Calculated properties

Calculations on Lu5Pb3 in P63/mcm (r2SCAN structure) with r2SCAN meta-GGA yield a ballistic-limit conductance per cross-sectional area, current crossing the (0001) plane of 0.214 ×10¹⁵ S/m², a ballistic-limit conductance per cross-sectional area, current crossing the (10-10) plane of 0.155 ×10¹⁵ S/m², a ballistic-limit conductance per cross-sectional area, current crossing the (11-20) plane of 0.158 ×10¹⁵ S/m² and a ballistic-limit conductance per cross-sectional area, current crossing the (10-11) plane of 0.197 ×10¹⁵ S/m².

With r2SCAN ΔSCF on r2SCAN+rVV10 geometries, we obtain for a C atom (in C2H3O2; bonded to 3 H and C) of reacted acetic acid (split into C2H3O2 (on Si) and H (on O)) on dried amorphous SiO2 surface with strained, exposed Si and a free OH density of 1.4 nm⁻² (coverage 0.69 × 10¹⁴ cm⁻²) (remark: its lab check passed, but had no case like this; one small patch, and a learned potential made the glass; the surface is metastable, as it has a lower form; other products may be lower) a C 1s BE (vs. E_vac of the adsorbate-free surface, one-point calibration to experiment) of 291.59 eV.

With r2SCAN+rVV10, we obtain for magnesium substituting for zinc at the 180-degree domain wall on (11-20) in wurtzite ZnO (defect in the 0 charge state, armchair inversion domain wall, 1 defect/116 Å² of wall) (remark: not checked against measurements) an Eb to the domain wall (positive if attractive) of 0.014 eV and a magnitude of ΔE between the domains on either side of the wall of 0.000 eV.

Calculations on one Al atom on defect-free freestanding single-layer 1T-HfS2 (relaxed adsorption geometry) with r2SCAN+rVV10 yield a Bader charge of Al of 1.06 e and a d_min(Al–S) of 2.56 Å.